Computed values

With RPBE//PBE0-D3(BJ), we obtain for the gas-phase reaction Si(CH3)3(OH) → Si(CH3)2(O) + CH4 (remark: the same calculation in ωB97M-V missed its lab check on main-group barriers) a ΔH‡(298 K), single step of 230.6 kJ mol⁻¹.

With scalar-relativistic CCSD(T), we obtain for a neutral O atom interacting with a neutral Zn atom in vacuum (lowest state found, referenced to the free atoms) (remark: not checked against measurements) a pair interaction energy at an interatomic distance of 1.5 Å of -0.651 eV and a pair interaction energy at an interatomic distance of 1.6 Å of -1.289 eV.

Calculations on the (11-22) surface of VSi2 (P6222) (outer planes as cut: VSi2/VSi2/VSi/Si at depths of 0.0/0.3/0.6/0.7 Å) with r2SCAN+rVV10//rev-vdW-DF2 (remark: not checked against measurements) yield a work function φ of 4.7 eV. Measurements on VSi2 (P6222) find a work function of 3.2 eV (298 K).

With PBE0-D3(BJ)//ωB97X-D3(BJ) (ωB97X-V for some structures), we obtain for the gas-phase reaction Ru(C6H6) + Si(OH)4 → RuH(OSi(OH)3)(C6H6) (second reactant: a molecular model of a silanol, in a model with no Si-H; surface modeled: silica) (remark: not checked against measurements; another of the model's groups binds in the highest saddle, which may lie too low) an enthalpy of activation at 298 K (singlet pathway, from separated reactants) of -19.3 kJ mol⁻¹.

With RPBE//rev-vdW-DF2, we obtain for the reaction AlCpI2* → AlCpI* + I* on Al-terminated θ-CuAl2(001) a transition-state energy relative to the gas-phase reactant of -0.88 eV.

With transition-state theory on rev-vdW-DF2//r2SCAN+rVV10, we obtain for the reaction NMe2* + H* → HNMe2 (ligand's removal by adsorbed hydrogen; following HNMe2 → NMe2* + H*) on Rh(111) clean surface (0.99 nm² surface cell) (remark: not checked against measurements; a higher saddle may lie on the way; its electronic state is in doubt; r2SCAN+rVV10's magnetism here may be an artefact; the products lie above the transition state) a log10(k/s⁻¹) at 100 °C of 0.0, a log10(k/s⁻¹) at 200 °C of 3.0, a log10(k/s⁻¹) at 300 °C of 5.0 and a log10(k/s⁻¹) at 400 °C of 6.4.

With LAK on r2SCAN geometries, we obtain for the 81 O atoms in amorphous In-Zn oxide (In:Zn = 1:3) (defect-free, quenched sample 4) (remark: such values missed their lab check; a learned potential made the glass) an overall mean magnitude of the ¹⁷O NMR quadrupolar coupling C_Q of 2.25 MHz, a ⟨abs(C_Q)⟩ of ¹⁷O over the 6 sites with 3 metal–O bonds each of 3.38 MHz, a ⟨abs(C_Q)⟩ of ¹⁷O over the 71 sites with 4 metal–O bonds each of 2.18 MHz and a ⟨abs(C_Q)⟩ of ¹⁷O over the 4 sites with 5 metal–O bonds each of 1.83 MHz.

With r2SCAN+rVV10, we obtain for monoclinic (P21/c) HfO2 with Ga on 9.38% of the cation sites and P on 9.38% of the cation sites (stress-free, one quasi-random Hf26Ga3P3O64 cell) (remark: not checked against measurements) a theoretical bandgap energy (counting any defect levels) of 4.4 eV.

With rev-vdW-DF2//r2SCAN+rVV10, we obtain for the reaction SiH(NMe2)3 → Si(NMe2)3* + H* (SiH(NMe2)3 = tris(dimethylamino)silane) on clean Cu(111) surface (0.88 nm² supercell) (remark: not checked against measurements) an adsorbed-product state energy with respect to the isolated reactants (with annealing of the surface) of -1.00 eV.

With r2SCAN+rVV10, we obtain for the reaction Si-CH3 + HCl → Si-Cl + CH4 of one molecule with one Si-CH3 bond in hydrogenated a-SiCN containing 39 atom % H (Si36N22C28H54 supercell) (scissile bond of 1.87 Å chosen to give a low-energy transition structure, attacked Si center bearing 1 N and 3 C, departing C bearing 3 H and 1 Si, angled 111°, 111° and 112° from that bond) (remark: the glass is a bond-switching model) a ZPVE contribution to the reactant-complex energy (w.r.t. the infinitely separated molecule and glass) of 0.04 eV and a zero-point contribution to the reaction energy (referenced to the isolated molecule and the empty glass, by-product in the gas phase) of 0.08 eV.

With r2SCAN+rVV10//rev-vdW-DF2, we obtain for the reaction AlH2(EtCp)* → AlH(EtCp)* + H* on Al-terminated RuAl(100) (remark: this method puts whole depositions too far uphill) a reaction energy for separately adsorbed reactants and products of 0.92 eV.

Calculations on a Si dangling bond (backed by three C) near the interface of Al2O3 on 4H-SiC(0001) (0.9 Å into the 4H-SiC from interface 1, the Si face, (0001), of 4H-SiC against Al2O3, total charge +1, reaction: Si-H + H on an anion → bare Si + H2) with r²SCAN (remark: one path at one site in one model; the end was held apart, and is no minimum; the H2 is bound to the site; a doubtful saddle; no saddle lies above both ends; only H's modes are counted; the same calculation in HSE06 missed its lab check) yield a change in forward barrier height due to zero-point energy, for hydrogen of -0.125 eV, a zero-point vibrational energy (ZPVE) correction to the forward barrier height, deuterium case of -0.089 eV, a ZPVE correction to the reverse reaction barrier with H of 0.000 eV, a zero-point energy correction to the reverse barrier for deuterium of 0.000 eV, a reaction ZPE change, products minus reactants, with ¹H of -0.125 eV and a reaction ZPE change, products minus reactants, with D of -0.089 eV.